Computed values

1. orthorhombic ordered CuTe0.25Se0.75 (Pmn21, orthorhombic): r2SCAN+rVV10 volume 21 Å³ per atom